BeAl6As4Se4 in F-43m by r²SCAN+rVV10 -> elastic shear modulus 40 GPa, Young's modulus 100 GPa
CaAgHgScO4 in P2/m, #10, Ca-site Na by the study of a defect (r²SCAN, against HSE06's band edges, with one trapped carrier's self-interaction removed) -> ΔHf of the defect at EF = E_VBM + Eg/2 in its most favorable growth limit -0.12 eV
Y3V4O12 in P21, #4 by HSE06 hybrid DFT -> computed energy band gap 1.02 eV
BeSb2 in C2/c, #15 by r²SCAN+rVV10 -> formation enthalpy 0.01 eV/atom
Na3Lu4YAg2O10 in P-3m1, #164 by r2SCAN meta-GGA -> formation enthalpy -2.81 eV/atom
IrVO4 in Cmcm by r²SCAN+U -> theoretical density 6.88 g/cm3
Tb3Ni7B2 in P63/mmc, interstitial C by r2SCAN meta-GGA (remark: in a cell of 24 atoms) -> Eb of one added C atom -0.71 eV, partial atomic volume of a single added C atom 9.9 Å^3
BaHgTe2(100) slab in P21/c, #14 by r²SCAN+rVV10 -> surface formation energy 0.39 J/m^2
GeSiB5(201) slab in C2, #5 by DFT (PBEsol) -> surface formation energy 2.42 J/m^2
AgScS2 in P3m1, #156, start: r²SCAN by G0W0 from r²SCAN -> smallest vertical quasi-particle gap at the G₀W₀ level with an r²SCAN reference 3.34 eV, lowest direct bandgap relative to the fundamental bandgap (one-shot GW from r2SCAN) 0.40 eV
NiAs-type PtBi in P63/mmc, (11-20) surface, sites: 2 by the study of adsorption in the RPA (on RPBE's orbitals and structures) -> ΔE_RPA (top − best non-top site) for H adsorption 0.39 eV, E_top − E_other for CO (RPA, most favorable other site) 0.06 eV
Cr8Ni3Zn in C2/m by r2SCAN meta-GGA -> formation enthalpy 0.03 eV/atom